1. CdPb$_{6}$Se$_{7}$ in I4/mmm, tetragonal, -1% (110) biaxial strain: PBEsol E(ε) − E(0) 2.585 meV/atom, ⟨σ$_{∥}$⟩ (tension positive) -1.541 GPa
2. C$_{3}$Si$_{3}$Sn$_{2}$ in Pm, monoclinic, +1% (100) biaxial strain: PET-MAD-S 1.6 (machine-learned potential) E(ε) − E(0) 1.416 meV/atom, ⟨σ$_{∥}$⟩ (tension positive) 1.487 GPa
3. VIr3 in Pm-3m, +3% uniaxial strain along [001]: HSE06 (remark: doubtful) E(ε) − E(0) 17.34 meV/atom
4. ClCsHORb in P1, triclinic, +1.5% (001) biaxial strain: r2SCAN E(ε) − E(0) 1.359 meV/atom, ⟨σ$_{∥}$⟩ (tension positive) 0.520 GPa
5. Rh2O3(II)-type Ga$_{2}$O$_{3}$, +0.5% (010) biaxial strain: MACE-MPA-0 (machine-learned potential) E(ε) − E(0) 0.540 meV/atom, ⟨σ$_{∥}$⟩ (tension positive) 1.768 GPa
6. AcCuOTe in P4/nmm, tetragonal, -1% (001) biaxial strain: MACE-MPA-0 (machine-learned potential) E(ε) − E(0) 1.720 meV/atom, ⟨σ$_{∥}$⟩ (tension positive) -1.271 GPa
7. ordered CdSe$_{0.6}$Te$_{0.4}$ in Imm2, orthorhombic, +1.6% (010) biaxial strain: bond-order (force field) E(ε) − E(0) 3.475 meV/atom, ⟨σ$_{∥}$⟩ (tension positive) 1.173 GPa
8. wurtzite InSb, ε_[0001] = +0.75%, uniaxial: PBEsol E(ε) − E(0) 0.452 meV/atom, uniaxial stress σ (positive in tension) 0.558 GPa
9. CaIr$_{2}$Zr$_{2}$ in I4/mmm, tetragonal, +3% (001) biaxial strain: PET-OMAD-S (machine-learned potential) E(ε) − E(0) 17.45 meV/atom, ⟨σ$_{∥}$⟩ (tension positive) 4.284 GPa
10. ordered AgGaS$_{1.5}$Te$_{0.5}$ in C2, monoclinic, +3% (001) biaxial strain, out-of-plane dimension fixed: r2SCAN E(ε) − E(0) 15.65 meV/atom, ⟨σ$_{∥}$⟩ (tension positive) 3.348 GPa
11. ordered Sn$_{0.25}$Si$_{0.25}$Ge$_{0.5}$ in Fmm2, orthorhombic, +1.5% (010) biaxial strain: GFN1-xTB (tight binding) E(ε) − E(0) 2.966 meV/atom, ⟨σ$_{∥}$⟩ (tension positive) 1.114 GPa
12. Cu$_{2}$HfRb$_{2}$S$_{4}$ in C222, orthorhombic, ε_[001] = +3%, uniaxial: r²SCAN-L E(ε) − E(0) 4.056 meV/atom, uniaxial stress σ (positive in tension) 1.946 GPa
13. GeO$_{4}$Zr in Cmmm, orthorhombic, +1.5% (001) biaxial strain: MACE-MPA-0 (machine-learned potential) E(ε) − E(0) 4.819 meV/atom, ⟨σ$_{∥}$⟩ (tension positive) 4.387 GPa
14. Cd3ZnTe4 in Amm2, +3% uniaxial strain along [100]: PET-OMat-S+D3(BJ) (machine-learned potential) E(ε) − E(0) 3.346 meV/atom, uniaxial stress σ (positive in tension) 1.097 GPa
15. Ca$_{2}$LaO$_{6}$Ta in R$\bar{3}$, rhombohedral, -1.6% (0001) biaxial strain: r2SCAN E(ε) − E(0) 7.329 meV/atom, ⟨σ$_{∥}$⟩ (tension positive) -5.148 GPa
16. MgCdZn2S4 in P-42m, +2% biaxial strain in the (001) plane, other dimensions held: r2SCAN E(ε) − E(0) 7.522 meV/atom, ⟨σ$_{∥}$⟩ (tension positive) 2.661 GPa